First-principles data

first transition state in the aqueous cleavage of the Si-O bond of Si(CH=CH2)(OH)2-OSiH3 (a cluster model of a low-k film or a silane's monolayer) by F⁻, 3 further explicit waters, etchant at 1 mol/L, associative path; at this point: Si-F forms / B3LYP-D4/C-PCM / d(Si–O) for the bond to the leaving group: 1.695 angstrom / imaginary frequency (absolute value): 113 cm^-1 / r(Si–F, forming): 2.148 angstrom / attack angle relative to the bond to the leaving group: 175 degrees
amorphous SiO2 with 4.1 OH per nm², reaction [C2H3O2]* + Hf(NEtMe)4 → NEtMe* + [C2H3O2]Hf(NEtMe)3 (Hf(NEtMe)4 = tetrakis(ethylmethylamido)hafnium) at a full inhibitor layer of acetic acid (bound by AcOH + OH* → C2H3O2* + H2O; 3.4 per nm²), 1.45 nm² cell / r2SCAN+rVV10 (remark: not checked against measurements; one patch of a glass that a learned potential made; the slab has a lower form) / reaction energy from the separated reactants to the adsorbed products: -1.58 eV / reaction energy from the separated reactants to the separated products: -0.64 eV
bare Ru(0001), reaction Hf(NO3)4 → HfN4O12* (with its ring open) at a full inhibitor layer of butanethiol (bound by BuSH → C4H9S* + ½ H2; 5.7 per nm²), 1.57 nm² cell, gas at 10 Pa / transition-state theory on rev-vdW-DF2//r2SCAN+rVV10 (remark: not checked against measurements; an unconfirmed saddle; the adsorbed precursor is ionized, so this holds only at about one per cell; the inhibitors move aside, over an unknown barrier; with estimated vibrations) / Arrhenius activation energy for reaction from the adsorbed state (250 °C): 3.00 eV / log10 k_fwd (k_fwd in s⁻¹, adsorbed reactant) at 250 °C: -16.9
TaNi2TeSe (space group Pnma), r2SCAN-optimized geometry with lattice parameters b < a < c / r2SCAN+SOC + Boltzmann transport with a constant relaxation time (remark: the same calculation in r2SCAN missed its lab check on Hall coefficients for a constant mean free path; without dispersion, so weakly bound layers or chains may lie too far apart; a component's sign depends on the scattering that is assumed; so anisotropic that a polycrystal's value can lie far from the mean; numerically unsure, as it hardly conducts in one direction) / initial slope dρ_H/dB of the ordinary Hall resistivity for B ∥ a at 295 K (negative if electron-like): -5.88 ×10⁻¹⁰ m³/C / ordinary Hall coefficient for B ∥ b and ω_cτ ≪ 1 at 295 K (R_H < 0 for electrons): -1.99 ×10⁻¹⁰ m³/C / R_H (ordinary, B → 0, B ∥ c, T = 295 K, negative if electron-like): 6.40 ×10⁻¹⁰ m³/C / orientation-averaged normal Hall coefficient at 295 K (low field, negative for n-type conduction): -0.488 ×10⁻¹⁰ m³/C
low-density a-InGaZnO4 (ρ = 5.24 g/cm³), O atom (neighbours Zn at 1.97 Å (which has 4 O), In at 2.07 Å (5 O), In at 2.21 Å (6 O); 2.57 Å from the defect) at interstitial H (charge 0; as H on metal; nearest metals Zn at 1.7 Å, Zn at 1.8 Å, In at 3.0 Å, Zn at 3.1 Å and Ga at 3.5 Å) / LAK on r2SCAN geometries (remark: a learned potential made the glass; the structure isn't a minimum in HSE06; this form is never the stable one in HSE06) / isotropic component of the ¹⁷O hyperfine tensor: -24.4 MHz / smallest-magnitude principal component of the oxygen-17 hyperfine interaction: -13.2 MHz / intermediate-magnitude principal value of the ¹⁷O hyperfine tensor: -13.5 MHz / principal ¹⁷O HFCC (largest in magnitude): -46.4 MHz
HiPr-amd adsorbed on Al/Ni-terminated NiAl(110), HiPr-amd: N,N'-diisopropylacetamidine / optB88-vdW//rev-vdW-DF2 (remark: the same calculation in rev-vdW-DF2 missed its lab check) / adsorption energy E_ads (negative = bound): -1.56 eV / formation energy taking CH4(g), NH3(g) and H2(g) as reference states: 5.07 eV
decomposition of adsorbed CH3CC to adsorbed CH3C and adsorbed atomic carbon on the Ir(111) surface / rev-vdW-DF2 (remark: the saddle has no imaginary mode on a rigid slab; the barrier may be too low, as DFT didn't follow the whole path) / breaking C–C bond length in the transition state: 1.92 angstrom / q_Bader(ads) at the TS: -0.54 e / change in forward activation energy on including zero-point energy: -0.06 eV
zinc-blende GaP (space group F-43m), H on P's site, charge +2, H relaxed off the site, no free-carrier scattering, 1e20 defects/cm³ / r2SCAN + T-matrix and Boltzmann transport (remark: this method missed its lab check on dopants that give free carriers; the defect's scattering is probably a little low; rough, as an atom is too loosely held to be harmonic) / κ_lat(200 K): 33.0 W/mK / κ_lat(400 K): 19.6 W/mK / κ_lat(600 K): 14.5 W/mK
a-InGaO (In:Ga = 3:1), Ga atom (neighbours O at 1.86, 1.91 and 1.97 Å; H at 1.54 Å; nearest metal In at 3.15 Å; 1.54 Å from the defect) at interstitial H (charge -1; as H on metal; nearest metals Ga at 1.5 Å, Ga at 3.0 Å, In at 3.0 Å, Ga at 3.1 Å and Ga at 3.2 Å) / HSE06 ΔSCF on r2SCAN geometries (remark: not checked against measurements; a learned potential made the glass; usually not the lowest form at this charge; without the cell's charged background, about 0.2 eV higher per unit of positive charge) / Ga 2p core-level shift (CLS) from the mean Ga binding energy in the pristine film: -0.23 eV
cubic yttrium sesquioxide (space group Ia-3), Ce atom occupying an Y lattice site (Ce_Y), substitutional site 8a, coordination number 6 with O ligands, mean bond length at the site 2.28 Å / DD-RSH-CAM (remark: the carriers may be the host's own; a charge may not be stable; not checked against measurements) / lowest stable net charge: -1 e
amorphous In-Ga-Zn oxide (In:Ga:Zn = 1:1:4), O atom (neighbours Ga at 1.80 Å (which has 4 O), Zn at 1.88 Å (4 O), Zn at 1.96 Å (4 O); 2.3 Å from the defect) at interstitial H (charge 0; as H on metal; nearest metals Zn at 1.8 Å, Zn at 2.1 Å, Ga at 2.4 Å, Zn at 2.4 Å and Zn at 2.9 Å) / DFT-r2SCAN (remark: a learned potential made the glass; this form is never the stable one in HSE06) / isotropic component of the ¹⁷O hyperfine tensor: -57.9 MHz / smallest-magnitude principal component of the oxygen-17 hyperfine interaction: -38.6 MHz / intermediate-magnitude principal value of the ¹⁷O hyperfine tensor: -39.2 MHz / principal ¹⁷O HFCC (largest in magnitude): -95.9 MHz
CHF3 on F-terminated monoclinic ZrO2(-111), 18.0 F per nm², 0.75 intact molecules per nm² / ωB97M-V//r2SCAN+rVV10 (remark: not checked against measurements; the surface is metastable, as it has a lower form) / adsorption energy (negative if bound): -0.43 eV
oxygen vacancy in amorphous gallium–zinc oxide (Ga:Zn atomic ratio 5:1), N = 174 atoms, sample 1 / HSE06 + transition-state theory with r2SCAN prefactors (remark: a learned potential made the glass; not checked against measurements; corrected for the glass's own relaxation; a lower path may be missing) / log10 of the defect diffusion coefficient in cm²/s at 100 °C, with the Fermi level at the CBM and trapping at charge 0: -34.3 / log10 of the defect diffusion coefficient in cm²/s at 200 °C, with the Fermi level at the CBM and trapping at charge 0: -27.3 / log10 of the defect diffusion coefficient in cm²/s at 300 °C, with the Fermi level at the CBM and trapping at charge 0: -22.8 / log10 of the defect diffusion coefficient in cm²/s at 400 °C, with the Fermi level at the CBM and trapping at charge 0: -19.6
gaseous Ti(MeCp)Cl3 / PBE0-D3(BJ) / μ: 4.73 D / highest occupied molecular orbital (HOMO) energy: -7.66 eV / calculated frontier orbital energy gap: 4.90 eV / zero point energy: 308.2 kJ/mol / absolute entropy at 298 K (standard state): 448 J/(mol K) / calculated harmonic wavenumber of the strongest IR absorption band: 446 cm^-1
a free-standing (010) film of 7 cation layers cut from θ (C2/m) Al2O3, indexed on a 11.8 × 2.9 × 5.6 Å cell, bare / one-shot HSE06 on r2SCAN+rVV10 orbitals and geometries (remark: not checked against measurements; it may have no barrier to the lower form; only metastable; the k-mesh can miss a band edge) / ionisation potential averaged over the two faces: 7.46 eV / electron affinity χ (two-surface average): 3.08 eV / calculated E_gap (counting any surface states): 4.38 eV
a-InZnO (In:Zn = 1:1), O atom (bonded to 2 In and 1 Zn at 1.92 to 2.14 Å), defect-free quenched configuration #1 / r2SCAN with semicore states (remark: such values missed their lab check; a learned potential made the glass) / C_Q (e²qQ/h) of ¹⁷O: 4.48 MHz
Zn-W co-doped wurtzite GaN with 25% Zn and 8.33% W on the cation sites, stress-free, Ga32Zn12W4N48 SQS supercell, one configuration / DFT-r2SCAN (remark: the same calculation in r2SCAN+rVV10 missed its lab check; the gap is narrow, which makes responses unsure) / basal-plane high-frequency permittivity ε_∞,11, 3 ∥ c: 6.47 / electronic contribution-only relative permittivity ε_∞,33, 3 ∥ c: 6.62
gas-phase dissociative ionization e⁻ + Al(NEtMe)2 → Al(NEtMe)⁺ + NEtMe + 2 e⁻ / B2GP-PLYP-D3(BJ)//ωB97X-D3(BJ) (remark: not checked against measurements) / thermochemical threshold at 0 K: 9.72 eV
Si(100)-(2×1), with one OH and one H on each dimer, and every OH on the same side of the row, recoil ejection of H from the surface, kick along the outward normal to the H atom, which has 1 H-O bond to the surface and is outermost, 1.18 nm² cell at 0 K / PBEsol on r2SCAN geometries (remark: the same calculation in r2SCAN missed its lab check on differences between elements' cohesive energies) / E_removal (neutral H to infinite separation, unrelaxed): 4.51 eV
aqueous conversion of [Ni(OH)3(H2O)3]⁻ (distorted octahedral, triplet) to [Ni(OH)3(H2O)2]⁻ (square pyramidal, triplet), H₂O(l) used to balance the equation / PBE0-D3(BJ)/SMD//B3LYP-D4 with no outer waters (remark: not checked against measurements) / standard Gibbs energy change at 25 °C: -6.5 kJ/mol
pair of neutral Tc and Ba atoms in vacuum, minimum-energy electronic state among those found / scalar-relativistic r2SCAN / HOMO level at 0.35 Å separation: -3.21 eV / HOMO level at 0.4 Å separation: -3.73 eV / HOMO level at 0.45 Å separation: -3.96 eV / HOMO level at 0.5 Å separation: -5.29 eV / HOMO level at 0.6 Å separation: -4.23 eV / HOMO level at 0.7 Å separation: -3.61 eV
pair of neutral K and Ni atoms in vacuum, CM-frame energies, classical scattering off the repulsive wall of the lowest electronic state found / scalar-relativistic PBE0 (remark: not checked against measurements) / transport cross section at 100 eV: 3.02 Å² / transport cross section at 300 eV: 1.82 Å² / transport cross section at 1000 eV: 0.986 Å² / transport cross section at 3000 eV: 0.480 Å²
amorphous TiO2 with 4.1 OH per nm², trimethoxy(propyl)silane adsorbed, 1.46 nm² cell / transition-state theory on r2SCAN+rVV10 (remark: not checked against measurements; one patch of a glass that a learned potential made) / activation energy of non-dissociative desorption at 250 °C (Arrhenius): 1.29 eV / log10 of the pre-exponential factor for molecular desorption in s⁻¹ at 250 °C: 20.5 / decadic logarithm of the molecular desorption rate constant in s⁻¹ at 150 °C: 5.1 / decadic logarithm of the molecular desorption rate constant in s⁻¹ at 250 °C: 8.1 / decadic logarithm of the molecular desorption rate constant in s⁻¹ at 350 °C: 10.0 / decadic logarithm of the molecular desorption rate constant in s⁻¹ at 450 °C: 11.4
O vacancy holding one H in amorphous Ga-Zn oxide (Ga:Zn = 1:2) / HSE06 (relaxed in HSE06) (remark: a learned potential made the glass; not checked against measurements) / standard deviation over sites of the lowest single-hop barrier, charge +1, from H on metal to a hydroxyl: 0.23 eV / standard deviation of the minimum single-jump activation energy across sites (H hopping among metals, charge +1): 0.72 eV